DFT results

According to r²SCAN, Ag3Au4Al2 (C2/m) has a zz component of the Al electric-field-gradient tensor in its principal axis system of 1.32 ×10²¹ V/m², a quadrupole asymmetry parameter for aluminum of 0.10, an abs(C$_Q$) for Al of 4.67 MHz and a highest nuclear quadrupole resonance frequency of aluminum of 1.40 MHz.
According to r²SCAN, K$_2$Li$_2$GeO$_4$ (P$\bar{1}$) has a zz component of the Ge electric-field-gradient tensor in its principal axis system of -5.66 ×10²¹ V/m², a quadrupole asymmetry parameter for germanium of 0.88, an abs(C$_Q$) for Ge of 26.8 MHz and a highest nuclear quadrupole resonance frequency of germanium of 4.18 MHz.
At the r²SCAN+U level, Mg$_{30}$CoVO$_{32}$ (P4/mmm) shows a zz component of the Co electric-field-gradient tensor in its principal axis system of 10.7 ×10²¹ V/m², a quadrupole asymmetry parameter for cobalt of 0.07, an abs(C$_Q$) for Co of 108 MHz, a highest nuclear quadrupole resonance frequency of cobalt of 23.2 MHz, a zz component of the V electric-field-gradient tensor in its principal axis system of 0.046 ×10²¹ V/m² and a quadrupole asymmetry parameter for vanadium of 0.12.
At the r²SCAN level, Ru$_2$RhGa$_3$ (P4/mmm) shows a zz component of the Ru electric-field-gradient tensor in its principal axis system of 0.85 ×10²¹ V/m², a quadrupole asymmetry parameter for ruthenium of 0.00, an abs(C$_Q$) for Ru of 9.47 MHz, a highest nuclear quadrupole resonance frequency of ruthenium of 2.84 MHz, a zz component of the Rh electric-field-gradient tensor in its principal axis system of -1.27 ×10²¹ V/m² and a quadrupole asymmetry parameter for rhodium of 0.00.
According to r²SCAN, Mn$_4$Ni$_4$GeSi$_3$ (Pm) has a zz component of the Ge electric-field-gradient tensor in its principal axis system of 1.85 ×10²¹ V/m², a quadrupole asymmetry parameter for germanium of 0.21, an abs(C$_Q$) for Ge of 8.78 MHz and a highest nuclear quadrupole resonance frequency of germanium of 1.46 MHz.
According to r²SCAN, BaAuSn$_4$ (Cmcm) has a zz component of the Ba electric-field-gradient tensor in its principal axis system of 4.49 ×10²¹ V/m², a quadrupole asymmetry parameter for barium of 0.35, an abs(C$_Q$) for Ba of 25.6 MHz and a highest nuclear quadrupole resonance frequency of barium of 13.1 MHz.
According to r²SCAN+U+rVV10, Ni(CH3O2N2)2·2H2O (C2/c) has a zz component of the Ni electric-field-gradient tensor in its principal axis system of -3.39 ×10²¹ V/m², a quadrupole asymmetry parameter for nickel of 0.76, an abs(C$_Q$) for Ni of 13.3 MHz, a highest nuclear quadrupole resonance frequency of nickel of 7.24 MHz, a zz component of the C electric-field-gradient tensor in its principal axis system of 2.79 ×10²¹ V/m² and a quadrupole asymmetry parameter for carbon of 0.13.
According to r²SCAN, BaAl$_2$Si$_2$ (Cmcm) has a zz component of the Ba electric-field-gradient tensor in its principal axis system of -4.15 ×10²¹ V/m², a quadrupole asymmetry parameter for barium of 0.04, an abs(C$_Q$) for Ba of 23.7 MHz, a highest nuclear quadrupole resonance frequency of barium of 11.9 MHz, a zz component of the Al electric-field-gradient tensor in its principal axis system of 0.97 ×10²¹ V/m² and a quadrupole asymmetry parameter for aluminum of 0.26.
According to r²SCAN+rVV10, Y$_5$CuBi$_3$ (P$\bar{6}$2m) has a zz component of the Cu electric-field-gradient tensor in its principal axis system of -4.58 ×10²¹ V/m², a quadrupole asymmetry parameter for copper of 0.00, an abs(C$_Q$) for Cu of 24.4 MHz and a highest nuclear quadrupole resonance frequency of copper of 12.2 MHz.
At the r²SCAN+U level, Bi$_2$CoO$_5$ (C2/c) shows a zz component of the Co electric-field-gradient tensor in its principal axis system of -12.9 ×10²¹ V/m², a quadrupole asymmetry parameter for cobalt of 0.73, an abs(C$_Q$) for Co of 131 MHz and a highest nuclear quadrupole resonance frequency of cobalt of 26.5 MHz.
At the r²SCAN+rVV10 level, RaSrTe$_2$ (R$\bar{3}$m) shows a zz component of the Te electric-field-gradient tensor in its principal axis system of -0.23 ×10²¹ V/m² and a quadrupole asymmetry parameter for tellurium of 0.00.
At the r²SCAN level, TaVSb$_4$ (Cm) shows a zz component of the Ta electric-field-gradient tensor in its principal axis system of -15.0 ×10²¹ V/m², a quadrupole asymmetry parameter for tantalum of 0.34, an abs(C$_Q$) for Ta of 1152 MHz, a highest nuclear quadrupole resonance frequency of tantalum of 244 MHz, a zz component of the V electric-field-gradient tensor in its principal axis system of -3.80 ×10²¹ V/m² and a quadrupole asymmetry parameter for vanadium of 0.30.
According to r²SCAN, Ca$_3$AlSn$_2$ (Pnma) has a zz component of the Al electric-field-gradient tensor in its principal axis system of 0.68 ×10²¹ V/m², a quadrupole asymmetry parameter for aluminum of 0.46, an abs(C$_Q$) for Al of 2.39 MHz and a highest nuclear quadrupole resonance frequency of aluminum of 0.692 MHz.
At the r²SCAN level, YGa$_2$ (I4$_1$/amd) shows a zz component of the Y electric-field-gradient tensor in its principal axis system of -0.06 ×10²¹ V/m², a quadrupole asymmetry parameter for yttrium of 0.00, a zz component of the Ga electric-field-gradient tensor in its principal axis system of 1.08 ×10²¹ V/m², a quadrupole asymmetry parameter for gallium of 0.10, an abs(C$_Q$) for Ga of 4.48 MHz and a highest nuclear quadrupole resonance frequency of gallium of 2.24 MHz.
At the r²SCAN level, NaAg$_2$F$_3$ (Pmmn) shows a zz component of the Na electric-field-gradient tensor in its principal axis system of 0.49 ×10²¹ V/m², a quadrupole asymmetry parameter for sodium of 0.09, an abs(C$_Q$) for Na of 1.23 MHz, a highest nuclear quadrupole resonance frequency of sodium of 0.615 MHz, a zz component of the Ag electric-field-gradient tensor in its principal axis system of 4.18 ×10²¹ V/m² and a quadrupole asymmetry parameter for silver of 0.96.
At the r²SCAN level, Ta$_2$Ni$_9$Zn (P4/mmm) shows a zz component of the Ta electric-field-gradient tensor in its principal axis system of 1.88 ×10²¹ V/m², a quadrupole asymmetry parameter for tantalum of 0.00, an abs(C$_Q$) for Ta of 144 MHz, a highest nuclear quadrupole resonance frequency of tantalum of 30.9 MHz, a zz component of the Zn electric-field-gradient tensor in its principal axis system of 0.40 ×10²¹ V/m² and a quadrupole asymmetry parameter for zinc of 0.00.
At the r²SCAN+rVV10 level, C$_{20}$H$_{22}$Br$_2$I$_2$N$_8$O$_4$S$_2$ (P$\bar{1}$) shows a zz component of the S electric-field-gradient tensor in its principal axis system of 2.14 ×10²¹ V/m², a quadrupole asymmetry parameter for sulfur of 0.58, an abs(C$_Q$) for S of 3.59 MHz, a highest nuclear quadrupole resonance frequency of sulfur of 1.89 MHz, a zz component of the I electric-field-gradient tensor in its principal axis system of 126 ×10²¹ V/m² and a quadrupole asymmetry parameter for iodine of 0.01.
At the r²SCAN level, La$_2$NiPaS$_5$ (Cmc2$_1$) shows a zz component of the Ni electric-field-gradient tensor in its principal axis system of 3.57 ×10²¹ V/m², a quadrupole asymmetry parameter for nickel of 0.44, an abs(C$_Q$) for Ni of 14.0 MHz and a highest nuclear quadrupole resonance frequency of nickel of 7.22 MHz.
According to r²SCAN, NbPt6Cu5 (Cmmm) has a zz component of the Nb electric-field-gradient tensor in its principal axis system of -4.69 ×10²¹ V/m², a quadrupole asymmetry parameter for niobium of 0.45, an abs(C$_Q$) for Nb of 36.3 MHz and a highest nuclear quadrupole resonance frequency of niobium of 5.94 MHz.
At the r²SCAN level, NaPbScF$_6$ (P$\bar{3}$1c) shows a zz component of the Na electric-field-gradient tensor in its principal axis system of 0.47 ×10²¹ V/m², a quadrupole asymmetry parameter for sodium of 0.00, an abs(C$_Q$) for Na of 1.19 MHz, a highest nuclear quadrupole resonance frequency of sodium of 0.597 MHz, a zz component of the Pb electric-field-gradient tensor in its principal axis system of -0.43 ×10²¹ V/m² and a quadrupole asymmetry parameter for lead of 0.00.
At the r²SCAN level, V2MoB2 (P4/mbm) shows a zz component of the V electric-field-gradient tensor in its principal axis system of -1.67 ×10²¹ V/m², a quadrupole asymmetry parameter for vanadium of 0.13, an abs(C$_Q$) for V of 2.10 MHz, a highest nuclear quadrupole resonance frequency of vanadium of 0.450 MHz, a zz component of the Mo electric-field-gradient tensor in its principal axis system of 1.92 ×10²¹ V/m² and a quadrupole asymmetry parameter for molybdenum of 0.00.
At the r²SCAN+rVV10 level, AgSn$_3$Te$_4$ (I4/mmm) shows a zz component of the Ag electric-field-gradient tensor in its principal axis system of 1.10 ×10²¹ V/m² and a quadrupole asymmetry parameter for silver of 0.00.
According to r²SCAN, La$_2$AuZn (Pmma) has a zz component of the Zn electric-field-gradient tensor in its principal axis system of -0.45 ×10²¹ V/m², a quadrupole asymmetry parameter for zinc of 0.89, an abs(C$_Q$) for Zn of 1.32 MHz and a highest nuclear quadrupole resonance frequency of zinc of 0.355 MHz.
According to r²SCAN, Ag$_3$GeF$_7$ (Cm) has a zz component of the Ge electric-field-gradient tensor in its principal axis system of 1.34 ×10²¹ V/m², a quadrupole asymmetry parameter for germanium of 0.63, an abs(C$_Q$) for Ge of 6.35 MHz and a highest nuclear quadrupole resonance frequency of germanium of 1.02 MHz.
According to r²SCAN+rVV10, Rb2KBi (P63/mmc) has a zz component of the Rb electric-field-gradient tensor in its principal axis system of -2.13 ×10²¹ V/m², a quadrupole asymmetry parameter for rubidium of 0.00, an abs(C$_Q$) for Rb of 6.86 MHz, a highest nuclear quadrupole resonance frequency of rubidium of 3.43 MHz, a zz component of the K electric-field-gradient tensor in its principal axis system of 3.47 ×10²¹ V/m² and a quadrupole asymmetry parameter for potassium of 0.00.
At the r²SCAN level, YMgAg4 (C2/m) shows a zz component of the Y electric-field-gradient tensor in its principal axis system of 2.90 ×10²¹ V/m², a quadrupole asymmetry parameter for yttrium of 0.51, a zz component of the Mg electric-field-gradient tensor in its principal axis system of -0.56 ×10²¹ V/m², a quadrupole asymmetry parameter for magnesium of 0.04, an abs(C$_Q$) for Mg of 2.69 MHz and a highest nuclear quadrupole resonance frequency of magnesium of 0.805 MHz.
At the r²SCAN level, Li$_3$Sr$_3$Ni$_4$N$_4$ (Immm) shows a zz component of the Ni electric-field-gradient tensor in its principal axis system of -3.77 ×10²¹ V/m², a quadrupole asymmetry parameter for nickel of 0.15, an abs(C$_Q$) for Ni of 14.8 MHz and a highest nuclear quadrupole resonance frequency of nickel of 7.40 MHz.
According to r²SCAN, Ba$_3$Bi$_2$RuO$_9$ (P$\bar{3}$c1) has a zz component of the Bi electric-field-gradient tensor in its principal axis system of -2.90 ×10²¹ V/m², a quadrupole asymmetry parameter for bismuth of 0.05, an abs(C$_Q$) for Bi of 29.6 MHz, a highest nuclear quadrupole resonance frequency of bismuth of 4.94 MHz, a zz component of the Ru electric-field-gradient tensor in its principal axis system of 1.07 ×10²¹ V/m² and a quadrupole asymmetry parameter for ruthenium of 0.02.
At the r²SCAN+rVV10 level, Cs$_3$CeAc$_3$Te$_8$ (R$\bar{3}$m) shows a zz component of the Ac electric-field-gradient tensor in its principal axis system of 8.51 ×10²¹ V/m² and a quadrupole asymmetry parameter for actinium of 0.22.
At the r²SCAN level, Sc$_2$In (P6$_3$/mmc) shows a zz component of the In electric-field-gradient tensor in its principal axis system of 3.16 ×10²¹ V/m², a quadrupole asymmetry parameter for indium of 0.00, an abs(C$_Q$) for In of 58.9 MHz and a highest nuclear quadrupole resonance frequency of indium of 9.82 MHz.
At the r²SCAN+rVV10 level, BaLa$_2$CuS$_4$ (Cmcm) shows a zz component of the Ba electric-field-gradient tensor in its principal axis system of 4.26 ×10²¹ V/m², a quadrupole asymmetry parameter for barium of 0.09, an abs(C$_Q$) for Ba of 24.3 MHz, a highest nuclear quadrupole resonance frequency of barium of 12.2 MHz, a zz component of the La electric-field-gradient tensor in its principal axis system of 3.21 ×10²¹ V/m² and a quadrupole asymmetry parameter for lanthanum of 0.00.
According to r²SCAN, VCrPd (P4/nmm) has a zz component of the V electric-field-gradient tensor in its principal axis system of 0.53 ×10²¹ V/m², a quadrupole asymmetry parameter for vanadium of 0.00, an abs(C$_Q$) for V of 0.671 MHz, a highest nuclear quadrupole resonance frequency of vanadium of 0.144 MHz, a zz component of the Cr electric-field-gradient tensor in its principal axis system of -0.09 ×10²¹ V/m² and a quadrupole asymmetry parameter for chromium of 0.00.